First-principles data

With rev-vdW-DF2//r2SCAN+rVV10, we obtain for Mo(CO)6 adsorbed on a full inhibitor layer of diethyl sulfide (bound by Et2S → C2H5S* + C2H5*; 2.6 per nm²) on bare Mo(110) (1.54 nm² cell) (remark: not checked against measurements) an adsorption energy of the intact molecule, negative when bound of -0.49 eV.
Calculations on the reaction O-H* + Mo(NtBu)2(NMe2)2 → O-Mo(NtBu)2(NMe2)* + HNMe2 (Mo(NtBu)2(NMe2)2 = bis(tert-butylimido)bis(dimethylamido)molybdenum) at a full inhibitor layer of ethanol (bound by EtOH + OH* → C2H5O* + H2O; 5.4 per nm²), less one molecule per cell, on a-Al₂O₃ slab with 7.2 surface OH per nm² (supercell area 1.11 nm², p_gas = 10 Pa) with transition-state theory on r2SCAN+rVV10 (remark: not checked against measurements; crowded by its periodic images; from a constrained structure, not a true saddle; one patch of a glass that a learned potential made; the slab has a lower form; the top may be a constrained point on the way into the layer; with estimated vibrations) yield a log10 of the pre-exponential factor for the reaction from the adsorbed state in s⁻¹ at 250 °C of 10.2 and a decadic logarithm of the rate coefficient in s⁻¹ for reaction out of the adsorbed state at 250 °C of -12.1.
Calculations on the reaction F* + HfCp(NMe2)3 → NMe2* + Hf(C5H5)F(NMe2)2 (HfCp(NMe2)3 = (cyclopentadienyl)tris(dimethylamido)hafnium) on F-terminated TiN(111) (a full F monolayer on the sites of the next N layer) (0.93 nm² supercell) with rev-vdW-DF2//r2SCAN+rVV10 (remark: not checked against measurements) yield a reaction energy from the separated reactants to the adsorbed products of 0.01 eV, a reaction energy to the fully separated products, referenced to the separated reactants of 0.58 eV and a byproduct desorption energy, E_des of 0.57 eV.
With transition-state theory on ωB97M-V//r2SCAN+rVV10, we obtain for the reaction O-H* + GeCl4 → O-GeCl3* + HCl on a-HfO₂ slab with 6.7 surface OH per nm² (supercell area 1.19 nm², p_gas = 10 Pa) (remark: not checked against measurements; one patch of a glass that a learned potential made) a kB T² d ln k_des/dT for the gaseous product at 250 °C of 0.27 eV and a log10(k_des/s⁻¹) of the gaseous product at 250 °C of 11.9.
With transition-state theory on ωB97M-V//r2SCAN+rVV10, we obtain for the reaction Zr(NMe2)4 → Zr(NMe2)4* (between the inhibitors; Zr(NMe2)4 = tetrakis(dimethylamido)zirconium) at a full inhibitor layer of butanethiol (bound by BuSH + OH* → C4H9S* + H2O; 3.0 per nm²), less one molecule per cell, on hydroxylated (1̄11) surface of monoclinic ZrO₂, with 4.5 bridging OH groups per nm² (supercell area 1.33 nm², p_gas = 10 Pa) (remark: not checked against measurements; a lower path may exist; from a constrained structure, not a true saddle; the top may be a constrained point on the way into the layer; with estimated vibrations) a decadic logarithm of the rate coefficient in s⁻¹ for reaction out of the adsorbed state at 250 °C of 5.4.
Calculations on tetrakis(tert-butoxo)hafnium adsorbed on Ru(0001) with O adatoms occupying 25% of the hcp hollow sites in a (2×2) array (1.76 nm² supercell) with transition-state theory on rev-vdW-DF2//r2SCAN+rVV10 (remark: not checked against measurements; includes a rearrangement of the surface) yield an Arrhenius Ea for molecular desorption at 250 °C of 1.47 eV, a common logarithm of k_des in s⁻¹ for the molecularly adsorbed species leaving intact at 150 °C of 6.4, a common logarithm of k_des in s⁻¹ for the molecularly adsorbed species leaving intact at 250 °C of 9.8 and a common logarithm of k_des in s⁻¹ for the molecularly adsorbed species leaving intact at 350 °C of 12.0.
With HSE06-D3(BJ)//r2SCAN+rVV10, we obtain for the reaction [C6H6N]* + MoCl5 → Cl* + [C6H6N]MoCl4 at a full inhibitor layer of aniline (bound by aniline + OH* → C6H6N* + H2O; 3.3 per nm²) on hexagonal-phase La₂O₃(0001) hydroxylated to 10.0 OH groups/nm² (1.20 nm² supercell) (remark: not checked against measurements; its electronic state is in doubt; other bonds change too; the slab has a lower form; the surface has many forms, and lower ones may exist) a reaction energy from the separated reactants to the adsorbed products of -3.13 eV.
With transition-state theory on optB88-vdW//r2SCAN+rVV10, we obtain for the reaction Mo(NtBu)2(NMe2)2 → C12H29MoN4* + H* (by C-H scission; Mo(NtBu)2(NMe2)2 = bis(tert-butylimido)bis(dimethylamido)molybdenum) on non-crystalline RuO₂ skin on Ru(0001) carrying 3.8 OH groups per nm² (native oxide of ruthenium, modelled) (supercell area 1.57 nm², p_gas = 10 Pa) (remark: r2SCAN+rVV10 missed its lab check on sticking probabilities; includes a change of the surface's moments; its electronic state is in doubt; one patch of a glass that a learned potential made; the product can fall back, so it assumes a further step that takes 1 s; with estimated vibrations) a log10(net TOF / s⁻¹) at 150 °C, without competing reactions of -5.1, a log10(net TOF / s⁻¹) at 250 °C, without competing reactions of -4.2, a log10(net TOF / s⁻¹) at 350 °C, without competing reactions of -3.6 and a log10(net TOF / s⁻¹) at 450 °C, without competing reactions of -3.2.
With HSE06-D3(BJ)//r2SCAN+rVV10, we obtain for the reaction O-H* + Ru(EtCp)2 → O-Ru(EtCp)* + EtCpH (Ru(EtCp)2 = bis(ethylcyclopentadienyl)ruthenium) at a full inhibitor layer of phenylphosphonic acid (bound by PhPO3H2 + OH* → PC6H6O3* + H2O; 3.4 per nm²) on a-SiO₂ slab with 4.1 surface OH per nm² (1.45 nm² supercell) (remark: not checked against measurements; a structure isn't fully relaxed; from a constrained structure, not a true saddle; one patch of a glass that a learned potential made; the slab has a lower form) a transition-state energy relative to the separated reactants of 9.74 eV and an activation energy from the adsorbed state of 10.50 eV.
With rev-vdW-DF2//r2SCAN+rVV10, we obtain for bis(ethylcyclopentadienyl)ruthenium adsorbed on bare (010) surface plane of NiSi (Pnma indexing, shortest cell edge along b) (1.13 nm² supercell) (remark: not checked against measurements; crowded by its periodic images; the adsorbed molecule has a nearly broken bond; the slab has a lower form) an adsorption energy of the intact molecule, negative when bound of -1.96 eV.
Calculations on the reaction [C2H3O2]* + HfCp2Me2 → Me* + [C2H3O2]Hf(C5H5)2Me* (HfCp2Me2 = bis(cyclopentadienyl)dimethylhafnium) at a full inhibitor layer of acetic acid (bound by AcOH → C2H3O2* + ½ H2; 6.7 per nm²), less one molecule per cell, on clean Cu(111) surface (1.48 nm² supercell) with optB88-vdW//r2SCAN+rVV10 (remark: not checked against measurements; from a constrained structure, not a true saddle) yield a transition-state energy relative to the separated reactants of -0.03 eV and an activation energy from the adsorbed state of 0.71 eV.
With transition-state theory on optB88-vdW//r2SCAN+rVV10 (no better than guessing on published processes), we obtain for the initial uptake of bis(cyclopentadienyl)dimethylhafnium with no inhibitor on bare Cu(111) against ZrO₂(1̄11) (monoclinic, hydroxylated, 4.5 bridging OH per nm²) (under 10 Pa of precursor) (remark: r2SCAN+rVV10 missed its lab check on sticking probabilities; first steps on ideal surfaces, not a film's selectivity; the limits are for a further step that takes 1 s or no time; this approach missed its lab check on selectivity; uptake on Cu(111) may be too high) a lower bound on log10(r_uptake on Cu(111) / r_uptake on ZrO₂) at 150 °C of -9.4, a lower bound on log10(r_uptake on Cu(111) / r_uptake on ZrO₂) at 250 °C of -8.3, a lower bound on log10(r_uptake on Cu(111) / r_uptake on ZrO₂) at 350 °C of -7.0, an upper bound on log10 of the uptake-rate ratio, Cu(111) to ZrO₂, at 150 °C of -5.5 and an upper bound on log10 of the uptake-rate ratio, Cu(111) to ZrO₂, at 250 °C of -5.4.